Simulation summary

At the rev-vdW-DF2 level, RuCl2 adsorbed on Ru(0001) shows a shortest bond from adsorbate Ru to surface Ru of 2.36 Å, a shortest bond from adsorbate Cl to surface Ru of 2.42 Å and a longest Ru-Cl bond length within the adsorbate of 2.32 Å.